| compound | space group | system | functional | remark | result |
|---|---|---|---|---|---|
| orthorhombic HfH2S | Pmmn | - | r²SCAN | - | D_calc 8.25 g/cm^3; energy of cohesion 4.40 eV atom⁻¹; density of states at the Fermi level 0.006 per eV per atom |
| tetragonal Pd3Ni3Ta2 | P4mm | (1 0 0) surface plane, without spin polarization | r²SCAN | - | surface energy per unit area 2.5 J m⁻² |
| triclinic FeMg11GdSi11O36 | P1 | - | r²SCAN | the magnetic order is undecided | net magnetization 0.0 μB/atom |
| monoclinic Ti2Sc2C3 | C2/m | - | r²SCAN | - | cell volume per atom 13 Å³ per atom |
| tetragonal SnGa2ZnRu4 | P4/mmm | - | r2SCAN+rVV10 | - | G-modulus 99 GPa; modulus of elasticity 257 GPa |
| orthorhombic NiHfSi | Pnma | (1 0 1) surface plane | r²SCAN | on (101), C next to Hf, H to Hf and Ni | final-state energy for CH4 dissociation onto adjacent sites (r2SCAN) -0.84 eV |
| rhombohedral Be10Au5Rh7 | R-3m | - | r²SCAN | - | G-modulus 76 GPa; modulus of elasticity 201 GPa |
| SrMgSi | P4/nmm | - | vdW-DF-cx | - | cell volume per atom 25 Å³ per atom |
| trigonal W3NaCN3 | P-3m1 | - | r²SCAN | - | theoretical electronic band gap 0.0 eV |
| monoclinic Ca9Si4O18 | P2_1 | (1 0 0) surface plane | r²SCAN | - | surface energy per unit area 0.8 J m⁻² |
| monoclinic VTaO5 | P2_1/c | (1 0 0) surface plane | r2SCAN+U+rVV10 | - | IP 9.2 eV |
| MgZn2In4Al3SnSbN12 | P1 | - | r²SCAN | - | D_calc 5.80 g/cm^3; formation energy with respect to competing phases 44 meV per atom; energy of cohesion 4.18 eV atom⁻¹ |
| OsW4Te11O48 | P-1 | - | r2SCANh | the magnetic order is undecided | net magnetization 0.0 μB/atom |
| tetragonal Ni12V3Ti | P4/mmm | - | r²SCAN | - | average vacancy-set energy 1.75 eV |
| tetragonal AlBeHgCuTe4 | I-4 | (1 0 0) surface plane | r2SCAN+rVV10 | - | surface energy per unit area 0.7 J m⁻² |
| orthorhombic ZnIr2Y2 | Immm | (1 0 0) surface plane | r²SCAN | on (100), C next to Y, H to Ir and Y | dissociative adsorption barrier of gas-phase CH4 (r2SCAN) 0.83 eV; r2SCAN activation energy for dissociation of adsorbed CH4 0.97 eV; TS energy for CH4 bond scission calculated with the r2SCAN meta-GGA 0.83 eV |